DFT results

Q: What does r2SCAN+rVV10 give for Ba₂PdCu [R3m]?
A: The atomic volume is 36.1 A^3/atom.

Q: What does r²SCAN give for the (041) surface of BaIrIn2 [Cmcm]?
A: The surface energy σ is 0.77 J m⁻².